Simulation summary

InSnRbBr2Cl4 [C2, monoclinic]; HISS (remark: doubtful: the cell and its end members may not have kept one structure); energy relative to the composition-weighted average of RbSnInCl6 and RbSnInBr6 in their P312 forms: -0.183 meV atom⁻¹